DFT results

crystal	symmetry	functional	calculated direct gap Eg^dir [eV]
Ca₂Ni₃O₈	No. 12	HSE06	2.72